dithorium oxide phosphate (Th₂O(PO₄)₂) (Cmce, no. 64); r²SCAN; electron effective mass: 4.20 mₑ
Fr₃MnH₅ (I4/mcm, no. 140); r2SCAN+rVV10; electron effective mass: 3.80 mₑ